Computed values

formula  space group  functional  result
Ag3Cu3Sn2  Pmm2  PET-OMAD-S (machine-learned potential)  polycrystalline shear modulus in the Voigt-Reuss-Hill approximation 34.96 GPa; Young's modulus E in the Hill approximation 94.11 GPa
HfSi4C5  R3m  GFN1-xTB (tight binding)  polycrystalline shear modulus in the Voigt-Reuss-Hill approximation 44.30 GPa; Young's modulus E in the Hill approximation 122.3 GPa; C11 330.5 GPa; C12 106.1 GPa; C13 79.83 GPa